DFT results

Q: What does PBE give for TaHfWC3 (I4mm) (on the lattice of TaNbWC3)?
A: The average DOS within approximately ±0.2 eV of the Fermi level is 0.333 states/eV per atom, the Drude plasma energy ħω_p averaged over directions is 6.083 eV, the in-plane Drude plasma frequency is 6.798 eV, the intraband plasma energy for polarisation parallel to the c axis is 4.310 eV, the (ρλ)_avg over directions is 9.591 10⁻¹⁶ Ω m² and the in-plane ρλ product is 7.870 10⁻¹⁶ Ω m².

Task: estimate the PBE result for Sc4GeAlC2 (P-6m2).
Answer: average DOS within approximately ±0.2 eV of the Fermi level 0.425 states/eV per atom

Task: estimate the PBE+D3(BJ) result for AlB3As4 (Imm2) (remark: doubtful).
Answer: average DOS within approximately ±0.2 eV of the Fermi level 0.068 states/eV per atom

Q: What does PBEsol give for CsCl-type AlIr (remark: doubtful: the average over energy may be far from the value at the Fermi level itself, and can even change the other way)?
A: The average DOS within approximately ±0.2 eV of the Fermi level is 0.311 states/eV per atom.

Task: estimate the LDA result for ordered ReS0.5Se1.5 (P3m1).
Answer: average DOS within approximately ±0.2 eV of the Fermi level 0.679 states/eV per atom

Task: estimate the PBEsol result for TaZn3 (Pm-3m).
Answer: average DOS within approximately ±0.2 eV of the Fermi level 0.312 states/eV per atom and Fermi-surface average of v_F 5.953 10⁵ m/s

Task: estimate the revPBE result for a 2D sheet of HfTe2.
Answer: average DOS within approximately ±0.2 eV of the Fermi level 0.286 states/eV per atom

Q: What does r2SCAN give for HfTi2VSi4 (Pmm2)?
A: The average DOS within approximately ±0.2 eV of the Fermi level is 0.472 states/eV per atom.